Simulation summary

| formula | space group | case | method | remark | result | experiment |
|---|---|---|---|---|---|---|
| rock-salt zirconium nitride(001) slab | - | 6.9 Å thin film | DFT (PBE) | - | work function Φ 2.33 eV | ZrN (Fm-3m): work function 3.9 eV |
| CsO3Cl | P21/m | selenium substitutional on chlorine (SeCl), Se doping level: 25% | AM05 | - | calculated max. energy gap near E_F 4.674 eV; calculated gap between the highest occupied and lowest unoccupied levels 0.651 eV | - |
| Li2AgAlN2(100) slab | Pmn21 | 8.0 Å thin film | HSE06@PBE | doubtful: the cells may differ in a second way, such as a distortion that only some of them made, so their differences needn't come from the stated change | calculated E_g 2.14 eV | - |
| SiSn | Pm | - | DFT (PBEsol) | - | formation energy from the elements 0.19 eV per atom | - |
| alpha-silicon nitride | - | oxygen substitutional on nitrogen (ON) (site 4 of 4), 1 out of 16 | DFT (PBE) | doubtful: it includes the strain energy of another functional's geometry | substitutional energy 1.52 eV | - |
| alpha-quartz BeF2 | P3121 | (0001) surface, 12.2 Å film | PW91 | - | calculated direct gap E_g,dir 7.250 eV | - |
| Ge3Si(11-20) slab | R3m | 9.9 Å slab, dangling bonds saturated with H | r2SCAN meta-GGA | - | centre-to-centre vertical distance between the film's highest and lowest atoms other than hydrogen 7.938 angstrom; smallest separation between two non-hydrogen atoms 2.384 angstrom | - |
| Sn2Ge3Si3 | P3m1 | indium substitutional on tin (InSn) (next to 1 Ge and 3 Si), In doping level: 25% | r2SCAN meta-GGA | - | calculated gap between the highest occupied and lowest unoccupied levels 0.000 eV | - |
| ScIn2GaN4 | P3m1 | cadmium substitutional on gallium (CdGa), 1 out of 4 | DFT (PBEsol) | - | length of lattice vector a 3.475 angstrom; unit cell dimension c 11.02 angstrom; mean dopant–neighbour distance over the 4 closest atoms 2.243 angstrom; atomic volume change ΔΩ/Ω_0 1.817 % | - |
| HfSiC2 | R3m | - | DFT (PBE) | - | lowest zone-centre optic mode frequency (negative when imaginary) 129.7 cm⁻¹ | - |
| SnSiO4(010) slab | Cmmm | 13.0 Å thin film | HSE06@PBE | - | ionisation energy 8.62 eV | - |
| AlGaAs2 | I-4m2 | Se substituting for As (next to 2 Al and 2 Ga), 1 in 16 | DFT (PBEsol) | - | length of lattice vector a 8.083 angstrom; unit cell dimension c 11.33 angstrom; mean dopant–neighbour distance over the 4 closest atoms 2.562 angstrom; atomic volume change ΔΩ/Ω_0 0.543 % | - |